Simulation summary

[TASK] V_O+NH near the interface of amorphous Al2O3 on amorphous InGaZnO4, 0.6 Å into the amorphous Al2O3 from interface 1 (remark: one site in one model; shallow levels aren't counted; the passivant doesn't stay bonded at the defect): stable charge state q at E_F = E_V (amorphous InGaZnO4) = 1 e, q(E_F = E_CBM), a-InGaZnO4 = 0.00 e
[HSE06 hybrid DFT] an O vacancy with added 2 H near the interface of amorphous SiO2 on amorphous InGaZnO4, 1.6 Å into the amorphous SiO2 from interface 1 (remark: one site in one model; shallow levels aren't counted; the passivant doesn't stay bonded at the defect; includes a wider rearrangement of the stack; its depth differs with its charge): stable charge state q at E_F = E_V (amorphous InGaZnO4) = 4 e, q(E_F = E_CBM), a-InGaZnO4 = 2 e